Simulation summary

AlGaO₃ (R3c), +1% biaxial strain parallel to (112̄0) | DFT-PBEsol | cell length a 4.919 Å | length of lattice vector c 13.33 Å | density 5.204 g/cm3 | avg. NN distance rNN 1.889 Å | smallest first-neighbour distance of gallium 1.915 Å | longest Ga bond length in the first coordination shell 2.115 Å
rock-salt ScN (Fm-3m), on the lattice of HfN | DFT-PBEsol | avg. NN distance rNN 2.248 Å | mean Sc-site bond distance (CN = 6) 2.248 Å